formula, space group, system, theory, remark, result
LiTcF6, Fm-3m, "neutral Li-on-Tc antisite, 32-atom cell", r2SCAN, "doubtful: the average over energy may be far from the value at the Fermi level itself, and can even change the other way", density of states within about 0.4 eV of the Fermi level 1.169 states/eV per atom
Fe4Ru8MgInGa2, I4/mmm, -, PBEsol, -, density of states within about 0.4 eV of the Fermi level 0.895 states/eV per atom; spin polarisation near the Fermi level 31.69 %; largest spin moment on one atom 2.735 μB; energy of mixing from Fe2Ru4InGa and Fe2Ru4MgGa in the P4/mmm structure 0.232 meV/atom
ordered MgHf0.75Zr0.25RhGa, "P-43m, No. 215", -, rSCAN, -, density of states within about 0.4 eV of the Fermi level 0.423 states/eV per atom
MoFe4Pt, "F-43m, No. 216", "manganese atom occupying a molybdenum lattice site (MnMo), sublattice concentration 1/4", r2SCAN, doubtful, density of states within about 0.4 eV of the Fermi level 0.712 states/eV per atom; spin polarisation near the Fermi level -30.62 %; net spin moment of the cell 41.35 μB; largest spin moment on one atom 4.021 μB
ordered ZrTa0.5Nb0.5N2, "P3m1, No. 156", "neutral boron interstitial (B_i), 32-atom host supercell", r²SCAN-L, -, density of states within about 0.4 eV of the Fermi level 0.309 states/eV per atom
La2Rh3CuAl4, "P-4m2, No. 115", -, HSE06, -, density of states within about 0.4 eV of the Fermi level 0.590 states/eV per atom
Ti2Ir2Co2ZnIn, P-4m2, "Li substituting for Zn, 1 in 4", r2SCAN, -, density of states within about 0.4 eV of the Fermi level 0.416 states/eV per atom; spin polarisation near the Fermi level 22.92 %; net spin moment of the cell 4.277 μB; largest spin moment on one atom 1.210 μB
Pt5In, "P-62m, No. 189", "cobalt atom occupying a platinum lattice site (CoPt) (next to 3 In and 9 Pt), 3.33% Co doping", PBEsol, -, density of states within about 0.4 eV of the Fermi level 0.972 states/eV per atom; spin polarisation near the Fermi level -11.94 %; net spin moment of the cell 2.963 μB; largest spin moment on one atom 1.985 μB
Sc4Rh2PtGa, R-3m, "Al substituting for Ga, 1 in 4", PBEsol, -, density of states within about 0.4 eV of the Fermi level 0.580 states/eV per atom
Rh2Pt7, "P-31m, No. 162", -, HSE06, -, density of states within about 0.4 eV of the Fermi level 1.205 states/eV per atom
Sr2WO4, "Fmmm, No. 69", -, r2SCAN, -, density of states within about 0.4 eV of the Fermi level 0.328 states/eV per atom
Sr2Ag3Zn4Sn, "P-4m2, No. 115", "neutral strontium-site vacancy (VSr), 30-atom host supercell", PBEsol, doubtful: it relaxed to a cell whose proportions differ from the given one's by over 8%, density of states within about 0.4 eV of the Fermi level 0.420 states/eV per atom
MnNi6Sb, "P-6m2, No. 187", "silver atom occupying a nickel lattice site (AgNi) (site 2 of 2), sublattice concentration 1/18", r2SCAN, not the ground state, density of states within about 0.4 eV of the Fermi level 0.733 states/eV per atom; spin polarisation near the Fermi level -38.12 %; net spin moment of the cell 18.79 μB; largest spin moment on one atom 3.910 μB
Ca2AgZn4Ge3, "P-4m2, No. 115", "neutral silver-on-zinc antisite (AgZn) (site 3 of 3), 30-atom host supercell", r²SCAN+D3(BJ)-ATM, -, density of states within about 0.4 eV of the Fermi level 0.256 states/eV per atom
Pt4S2Se3Te3, Pm, "I substituting for Te (site 2 of 3), 16.7% I", rVV10, -, density of states within about 0.4 eV of the Fermi level 0.366 states/eV per atom
Ba2ZnAl7, "P-4m2, No. 115", "yttrium atom occupying a barium lattice site (YBa), sublattice concentration 1/8", SCAN+rVV10, -, density of states within about 0.4 eV of the Fermi level 0.264 states/eV per atom